Calculated properties

With transition-state theory on r2SCAN+rVV10 with PBEsol's prefactor, we obtain for an isolated Ti adatom at the A-type step (square microfacet) of Pd(111) (remark: this method missed its lab check on barriers; the adatom is metastable, as it's lower once it enters or rearranges the surface; the slab's magnetism may be an artefact) an adatom jump rate per path on the terrace at 25 °C of 1.2e+11 s⁻¹. Calculations on a lone Nb adatom on stepped Ru(0001) at the B step (triangular microfacet) with transition-state theory on r2SCAN+rVV10 with PBEsol's prefactor (remark: this method missed its lab check on barriers; the slab's magnetism may be an artefact) yield an adatom jump rate per path on the terrace at 25 °C of 6700 s⁻¹, an adatom jump rate per path on the terrace at 100 °C of 370000 s⁻¹, an adatom jump rate per path on the terrace at 250 °C of 3.5e+07 s⁻¹ and an adatom jump rate per path on the terrace at 400 °C of 4.4e+08 s⁻¹. Calculations on a lone Al adatom on stepped Os(0001) at the B step (triangular microfacet) with transition-state theory on r2SCAN+rVV10 (remark: this method missed its lab check on barriers) yield an adatom jump rate per path on the terrace at 25 °C of 7e+07 s⁻¹, an adatom jump rate per path on the terrace at 100 °C of 6.4e+08 s⁻¹, an adatom jump rate per path on the terrace at 250 °C of 8e+09 s⁻¹ and an adatom jump rate per path on the terrace at 400 °C of 3.3e+10 s⁻¹. With transition-state theory on PBEsol, we obtain for a lone Au adatom on stepped Pt(111) at the B step (triangular microfacet) (remark: the same calculation in r2SCAN+rVV10 missed its lab check on barriers; only a scale, as the barrier is under 3 kT) an adatom jump rate per path on the terrace at 400 °C of 7.9e+10 s⁻¹.